Computed values

Q: What does DFT (r2SCAN) give for an O atom (bonded to 2 Ga and 1 Zn; 3.73 Å from the defect) at interstitial H (charge -1; as a hydroxyl; nearest metals Ga at 2.2 Å, Zn at 2.4 Å, In at 2.7 Å, Ga at 2.8 Å and Zn at 2.9 Å) in a-InGaZnO4 (low density, 5.53 g/cc) (remark: not checked against measurements; a learned potential made the glass; metals trap two of the electrons, and in HSE06 such forms are almost never as stable as charge +1; includes a lasting rearrangement of the glass; without the cell's charged background, about 0.2 eV higher per unit of positive charge; with the core hole its sign may differ)?
A: The initial-state ΔBE(O 1s) vs. the O mean in the defect-free film is 0.18 eV and the initial-state ΔBE(O 1s) vs. the same atom without the defect is -0.17 eV.